## SiH(NMe2)3 adsorbed on chlorinated monoclinic HfO2(-111), with 2.3 terminal Cl and 6.9 bridging Cl per nm², coverage 0.76 per nm², intact
ωB97M-V//r2SCAN+rVV10 results
remark: not checked against measurements
electronic adsorption energy ΔE<sub>ads</sub>, exothermic negative: -0.77 eV

## BCl<sub>3</sub> on amorphous SiO<sub>2</sub> with 4.1 OH/nm², coverage 0.69 per nm², intact
RPA+rSE@PBEsol//r2SCAN+rVV10 results
remark: not checked against measurements; one small patch, and a learned potential made the glass; the surface is metastable, as it has a lower form
electronic adsorption energy ΔE<sub>ads</sub>, exothermic negative: -0.71 eV

## cyclo[CH2CH2CH2CH2CHCH] adsorbed on Al-terminated γ-TiAl(110)
RPBE//rev-vdW-DF2 results
remark: the same calculation in rev-vdW-DF2 missed its lab check
adsorbate binding energy (negative = attractive): 0.13 eV
formation energy with CH<sub>4</sub>(g) and H<sub>2</sub>(g) as reference states: 6.15 eV

## H<sub>2</sub>O adsorbed on (0001)-oriented Ru precovered with ethylbenzene at 1.3 × 10¹⁴ molecules/cm², 1.59 nm² cell, PhEt: ethylbenzene
r2SCAN+rVV10//rev-vdW-DF2 results
remark: the same calculation in rev-vdW-DF2 missed its lab check on clean surfaces
adsorbate binding energy (negative = attractive): -0.66 eV

## NH<sub>2</sub> on the (100)-(2×1) face of diamond with one H per dimer atom, coverage 0.99 per nm², intact
HSE06-D3//r2SCAN+rVV10 results
remark: not checked against measurements
electronic adsorption energy ΔE<sub>ads</sub>, exothermic negative: -0.14 eV

## HCOOH adsorbed on Rh(211) precovered with 1.7 hfac per nm², 1.78 nm² cell, hfac: hexafluoroacetylacetonate
optB88-vdW//rev-vdW-DF2 results
remark: the same calculation in rev-vdW-DF2 missed its lab check on clean surfaces; the search may have missed a lower arrangement of the layer
adsorbate binding energy (negative = attractive): -1.23 eV

## CH<sub>3</sub>I/RuSi(110) (CsCl-type, Ru/Si-terminated)
rev-vdW-DF2 results
remark: this method missed its lab check
adsorbate binding energy (negative = attractive): -0.84 eV
energy of formation from CH<sub>4</sub>(g), HI(g) and H<sub>2</sub>(g): -0.18 eV

## atomic H adsorbed on Si0.5Ge0.5(100)-(2×1), with one H on each dimer atom, coverage 0.82 per nm²
ωB97M-V//r2SCAN+rVV10 results
remark: not checked against measurements; one random arrangement of the alloy; a bond of the surface opens
electronic adsorption energy ΔE<sub>ads</sub>, exothermic negative: -1.50 eV
adsorption energy relative to ½ H<sub>2</sub>: 0.85 eV

## ZrCl<sub>4</sub> on the (0001) face of hydroxylated hexagonal La<sub>2</sub>O<sub>3</sub> with 10.0 OH/nm², coverage 0.83 per nm², intact
r2SCAN+rVV10 results
remark: not checked against measurements; one of several forms of this termination; the surface is metastable, as it has a lower form; a bond of the surface opens
electronic adsorption energy ΔE<sub>ads</sub>, exothermic negative: -3.88 eV

## SiH3(NMe2) adsorbed on bare Cu(111), coverage 1.14 per nm², intact
rev-vdW-DF2 results
remark: the same calculation in r2SCAN+rVV10 missed its lab check
electronic adsorption energy ΔE<sub>ads</sub>, exothermic negative: -0.85 eV

## HBr/RuAl(110), clean surface, coverage 1.00 per nm², intact
vdW-DF2 results
remark: the same calculation in r2SCAN+rVV10 missed its lab check; at best metastable, as a reacted form is lower in r2SCAN+rVV10
electronic adsorption energy ΔE<sub>ads</sub>, exothermic negative: -0.30 eV

## TiCl<sub>4</sub>/TiC(100), clean surface, coverage 0.82 per nm², intact
vdW-DF2 results
remark: the same calculation in r2SCAN+rVV10 missed its lab check
electronic adsorption energy ΔE<sub>ads</sub>, exothermic negative: -2.25 eV